Computed values

Crystal; Symmetry; Case; Functional; Remark; Result
reactant complex (RC) for the ligand-exchange reaction RuCl2(CO)3 + SiH3N(CH3)2 → Ru(N(CH3)2)Cl(CO)3 + SiH3Cl in the gas phase; -; singlet; PW6B95-D3(BJ)//ωB97X-D3(BJ); not checked against measurements; H − H(separated reactants) at 298 K -129.5 kJ/mol
monoclinic Al1 Cu1; C2/m, #12; hydrogen interstitial neighboring a copper-site vacancy, vacancy on the 4i Cu site whose nearest neighbor is Al at 2.38 Å, cell with β = 125°; LAK + defect scattering theory; not checked against measurements; average residual resistivity per at.% over crystal directions, dilute limit 5.93 μΩ cm per at.%
gas-phase dissociation Hf(OMe)4(OMe2)⁺ (rearranged) → Hf(OMe)3(OMe2) + OCH3⁺ (rearranged); -; -; ωB97M-V//ωB97X-D3(BJ); not checked against measurements; ΔE_diss(0 K) 4.30 eV
otherwise H-covered Al0.5Ga0.5N(0001); -; reaction NH2* + H* → NH3(g) (recombinative desorption) at two neighbouring top atoms (Ga-NH2 and Ga-H), H on three top atoms in four, 1.02 nm² cell; HSE06-D3(BJ)//r²SCAN+rVV10; "its k-points omit Γ, so the gap may be too wide; one random arrangement of the alloy; the initial surface has a lower form; the surface rearranged as it relaxed"; "calculated HOMO–LUMO gap of the thin slab before reaction (including surface states) 4.61 eV; E_HOMO (slab, vs. vacuum, before reaction) -7.67 eV; slab LUMO energy relative to vacuum before the reaction step -3.06 eV"
indium-doped α-Ga2O3 (R-3c), 3.12% Ga-site substitution, 1.3×10²¹ cm⁻³; -; periodic array of neutral dopants, at the undoped r2SCAN lattice, no spin-orbit coupling; r²SCAN; not checked against measurements; "ΔEV on doping (host-core aligned) -0.002 eV; remaining spectral weight at the top of the valence band 98 %; In contribution to the valence band maximum 1.9 %; change in CBM energy due to doping, with the host atom cores as reference 0.007 eV; unfolded weight at the conduction band edge Ec 100 %; indium character of the conduction band edge 2.9 %"
amorphous InGaZnO4 generated with a cooling rate of 3 K/ps; -; "Ga atom (neighbours O at 1.77, 1.78 and 1.78 Å; nearest metal Ga at 3.05 Å; 2.4 Å from the defect) at an O vacancy (charge +2; the missing O was bonded to 1 In, 1 Ga and 1 Zn; nearest metals In at 2.1 Å, Ga at 2.4 Å, Zn at 2.7 Å, Ga at 3.6 Å and Ga at 3.7 Å)"; HSE06 ΔSCF on r²SCAN geometries; "not checked against measurements; a learned potential made the glass; includes a lasting rearrangement of the glass; without the cell's charged background, about 0.2 eV higher per unit of positive charge"; EB(Ga 2p) − ⟨EB(Ga 2p, defect-free film)⟩ 1.76 eV
cubic aluminium arsenide; -; chromium-for-aluminum substitution, charge -1, 4 unpaired electrons, no free-carrier scattering; r²SCAN + T-matrix and Boltzmann transport; "this method missed its lab check on dopants that give free carriers; the defect's scattering is probably a little low; leaves out scattering by the defect's spin or reorientation"; "threshold defect concentration (10% decrease in lattice thermal conductivity κ_lat, 300 K) 1.1e+18 per cm³; threshold defect concentration (50% decrease in lattice thermal conductivity κ_lat, 300 K) 1.7e+19 per cm³"
adsorbate-free W(100); -; one impact of a neutral 25 eV He atom, incident along the normal, on a line that passes 1.86 Å from W at the top and 1.99 Å from W at the top, slab at 0 K, at the moment of the greatest force on the projectile; r²SCAN; "not checked against measurements; one trajectory, not a mean"; PE vs. resting slab + distant projectile 22.43 eV
a Ge dangling bond (backed by two Si and one Ge) near the interface of SiO2 on relaxed Si0.75Ge0.25(001); -; 1.4 Å into the Si0.75Ge0.25 from interface 1, total charge 0, reaction: Ge• + H2O → Ge-OH + H; RPBE; "one path at one site in one model; the released atom ends up bonded, not free; more than one step, with one saddle converged; not checked against measurements"; ΔE‡ (forward) 1.41 eV
reaction RhCp(CO)2* + O* → Rh(cyclo[CCHCHCHCH])(CO)2* + OH* on Rh(100); -; -; rev-vdW-DF2; -; "dTS(C-H), breaking bond 1.36 angstrom; H-O bond length in the transition state (forming bond) 1.28 angstrom; imaginary frequency of the transition state (magnitude, rigid slab) 1496 1/cm; net charge on the adsorbate at the saddle point (Bader partitioning) -0.85 e; ΔZPE‡ (forward) -0.03 eV"
W at the coherent interface of Ir(111) with Ru(0001); -; one solute atom per 0.77 nm², matched at 1:1 surface cells, rotated by 0°, Ru strained by 0.5% and 0.5%; RPBE; "not checked against measurements; an idealized interface, with no sites tried inside the Ru"; lowest segregation energy, referenced to a substitutional site in bulk Ir (negative values favour segregation) 0.17 eV
R3m phase of InGaZnO4 with tin impurities occupying 6.25% of the zinc lattice sites (7.7×10²⁰ per cm³); -; crystal with Ga and Zn in separate layers, periodic array of neutral dopants, at the undoped r2SCAN lattice, no spin-orbit coupling; r²SCAN; not checked against measurements; penetration of the Fermi level into the conduction band of the impurity-free host with as many electrons in a uniform positive background 1.423 eV
the aqueous cleavage of the Si-C bond of Si(OH)3-CH3 (a cluster model of a low-k organosilicate) by OH⁻; -; 2 further explicit waters, etchant at 1 mol/L, associative path; ωB97M-V/C-PCM//B3LYP-D4; "this method missed its lab check; B3LYP-D4 and ωB97M-V disagree, so the saddle may be misplaced"; "ΔG‡ at 25 °C (maximum rise in G from the reactants or any prior minimum) 116.4 kJ/mol; log₁₀(k_TST/s⁻¹) per bond (25 °C, [etchant] = 1 M) -7.6"
dissociation of adsorbed SiHI into SiH* and I* on Si-terminated Mo5Si3(110); -; -; optB88-vdW//rev-vdW-DF2; not checked against measurements; reaction energy with each species adsorbed separately -0.60 eV
amorphous In-Ga-Zn oxide (In:Ga:Zn = 1:4:1); -; "Ga atom (with a share of the trapped electrons; neighbours O at 1.89, 1.90 and 1.93 Å; nearest metal In at 2.76 Å; 2.39 Å from the defect) at interstitial H (charge -1; as a hydroxyl; nearest metals Ga at 2.4 Å, Zn at 2.4 Å, Ga at 2.5 Å, Ga at 2.5 Å and In at 2.8 Å)"; r²SCAN; "a learned potential made the glass; metals trap two of the electrons, and in HSE06 such forms are almost never as stable as charge +1"; sphere-projected s population difference for the same atom (defective minus defect-free) 0.12
ZrSSe(S-Zr-Se)/ZrS2, halfway between AbC AcB and AbC BaC, ZrSSe on top and its atoms listed from the bottom; -; sites lettered from the bottom, anions in capitals, strained to a common lattice; RPA@PBEsol on r²SCAN+rVV10 geometries; "not checked against measurements; sensitive to the layer spacing, which this method didn't relax"; total energy relative to the AbC AcB stacking 12.05 meV per unit cell
bare amorphous HfO2; -; recoil ejection of O from the surface, kick along the outward normal to the O atom, which has 3 O-Hf bonds to the surface and lies 1.21 Å below the highest atom, 1.19 nm² cell at 0 K; r²SCAN molecular dynamics; "not checked against measurements; a weaker kick sends it skimming sideways, and might free it in the end; a learned potential made the glass; from the kinematics of one elastic head-on hit from behind, so not a sputtering threshold"; "minimum He ion energy needed to transfer the threshold recoil energy 16.9 eV; minimum Ne ion energy needed to transfer the threshold recoil energy 11.0 eV; minimum Ar ion energy needed to transfer the threshold recoil energy 13.3 eV; minimum Kr ion energy needed to transfer the threshold recoil energy 20.1 eV; minimum Xe ion energy needed to transfer the threshold recoil energy 28.0 eV; min. e-beam energy for threshold recoil 73.7 keV"
hexagonal WC (tungsten monocarbide); P-6m2, #187; isolated 1.28 nm thick (0001) slab, 9 atomic layers, both faces W-terminated, with 6.8 N atoms/nm² adsorbed in an ordered layer on the top face; PBEsol on rescaled r²SCAN geometries; -; density of states at the Fermi energy per conductor atom 0.298 states/(eV atom)
interstitial H near the interface of amorphous SiO2 on β-Ga2O3(010); -; 2.1 Å into the β-Ga2O3 from interface 2, bonded to 1 O at charge +1, bonded to 1 O at charge -1, Fermi level at the VBM of β-Ga2O3, against H2 molecules; HISS; "one site in one model; not checked against measurements"; E_form(q = +1) -4.92 eV
Zr at the Σ7 (321)[-111] symmetric tilt grain boundary in fcc Cu; -; one solute atom per 0.96 nm²; r²SCAN; only its sign was checked against measurements; "ΔW_sep per solute atom (Rice-Wang), solute at the most stable site of either fracture surface, negative for embrittlement 0.79 eV; change in work of separation per unit area (solute at its most stable site on either fracture surface) 0.13 J/m^2"
CH3O* dissociation to CH3* + O* over Si-terminated HfSi(210) (lattice constants b < c < a); -; -; rev-vdW-DF2; "this method missed its lab check; a structure isn't fully relaxed"; barrier height from the adsorbed reactant to the transition state 1.31 eV
transition state of the gas-phase ligand exchange Rh(EtCp)(CO)2 + AlH3 → RhH(CO)2 + AlH2(EtCp); -; singlet path, step 1 of 2; ωB97X-D3(BJ); -; "Rh–C distance (bond broken in the reaction) 2.17 angstrom; Rh-C MBO (bond broken on reaction) 1.55; Al–H distance (bond broken in the reaction) 1.61 angstrom; Al-H MBO (bond broken on reaction) 0.77; separation of the rhodium and hydrogen atoms between which the reaction forms a bond 2.24 angstrom; Rh-H Mayer bond order (bond formed by the reaction) 0.17"
diamond cubic elemental silicon; -; substitutional gold impurity neighboring the iron interstitial, charge -1, spin 2, about Cs symmetry, nucleus: Si with 3 Si at 2.34 to 2.39 Å, 1 Au at 2.44 Å and 1 Fe at 2.63 Å, 2.63 Å from the atom with the most spin, mean of 2 alike; DD-PBE0 on HSE06 geometries; "the ground state is unsure; the isotropic part lacks core polarization"; "²⁹Si Fermi contact term -18.0 MHz; b(²⁹Si) (A∥ = a + 2b) -4.46 MHz"
(10-10) face of β-Si3N4, initially adsorbate-free, following HBr uptake of 0.8 molecules/nm²; -; 1.32 nm² cell; r²SCAN+rVV10; a rebuilt layer, which a real surface needn't reach; "avg. Bader partial charge prior to modification, surface N binding 1 added H -2.28 e; average Bader charge on surface N atoms with 1 added H, after surface modification -2.03 e; initial mean bond distance to back-bonded Si neighbours, intact bonds, for surface N that takes up 1 added H 1.614 angstrom; dbb(N–Si), mean over intact back bonds, after modification, surface N bonded to 1 added H 1.695 angstrom"
wurtzite gallium mononitride; -; boron-for-gallium substitution neighboring a manganese-for-gallium substitution, charge +2, Cs symmetry, local vibrational mode: the 2nd highest of 8 found about its light atoms; PBEsol at r²SCAN's lattice; -; wave number within the harmonic approximation 919 1/cm
the reaction Ru(dmpd)2(g) + 3 HCHO(g) → Ru(s) + 2 CH3CCH(g) + 4 C2H2(g) + 3 CO(g) + 6 H2(g); -; dmpd: 2,4-dimethylpentadienyl; ωB97M-V with measured sublimation enthalpies; this method missed its lab check; reaction enthalpy ΔH at T = 298 K 11.97 eV
bilayer of α-In2Se3-type In2S3 (fourfold side up) on α-In2Se3-type In2S3 (fourfold side down) midway between AbBcA BaCcB and AbBcA CbAaC stacking; -; under a vertical pressure of 2 GPa, sites lettered from the bottom, anions in capitals; optB86b-vdW; "not checked against measurements; a layer's own planes slip at some shifts, so it may keep its form only by symmetry"; "energy (enthalpy) relative to AbBcA BaCcB stacking 44.55 meV per unit cell; interlayer spacing d (between the facing atomic planes) 2.753 angstrom"
substitutionally In-doped w-CdSe (P6_3mc), In on 6.25% of the Cd sites, 1.1×10²¹ cm⁻³; -; periodic array of neutral dopants, at the undoped r2SCAN+rVV10 lattice, no spin-orbit coupling; LAK on r²SCAN geometries; "not checked against measurements; the mass is rough, as the band is strongly mixed"; Fermi-surface band velocity as a fraction of the undoped band's, corrected for folding by the dopant superlattice 0.93
wurtzite AlN; P63mc; Be on Al's site next to Sc on Al's site, charge +1, C1 symmetry; RPBE at r²SCAN's lattice; -; mean bond length d_Be–N from the defect Be to its 3 nearest N atoms (72-atom host supercell, 1×1×1 k-mesh) 1.699 angstrom
reactant complex of the gas-phase ligand exchange Sb(N(CH3)2)3 + Zn(C2H5)2 → Sb(N(CH3)2)2(C2H5) + Zn(N(CH3)2)(C2H5); -; singlet; ωB97M-V//ωB97X-D3(BJ); not checked against measurements; H − H(separated reactants) at 298 K -55.3 kJ/mol
indium zinc oxide (amorphous, 1 In per 5 Zn); -; "O atom (bonded to 1 In and 3 Zn; 2.96 Å from the defect) (the lower in coupling of 2 such) at an O vacancy (charge +2; the missing O was bonded to 2 In and 2 Zn; nearest metals Zn at 2.3 Å, Zn at 2.4 Å, In at 2.4 Å, In at 2.7 Å and Zn at 2.9 Å)"; HSE06 on r²SCAN geometries; "such values missed their lab check; a learned potential made the glass"; oxygen-17 quadrupolar coupling C_Q -3.87 MHz
orthorhombic IrSi (iridium monosilicide); Pnma, #62; vacancy-mediated cobalt diffusion, on Si's site, paired with a vacancy of Si, axes b < a < c; optB86b-vdW on r²SCAN geometries; "not checked against measurements; an upper bound; activation energies built on it missed their lab check"; "activation energy for migration in the [010] direction 0.65 eV; upper limit on the migration energy for diffusion in all three dimensions 1.60 eV; highest transition-state energy among the impurity hops, referenced to the ground-state impurity–vacancy complex 0.39 eV"